Q: What does DFT-PBE give for Sn$_{2}$ZrHfSe$_{8}$ (C2) (remark: doubtful: it includes the strain energy of another functional's geometry)?
A: The energy of mixing from ZrSnSe4 and HfSnSe4 in the I-4 structure is 0.045 meV/atom.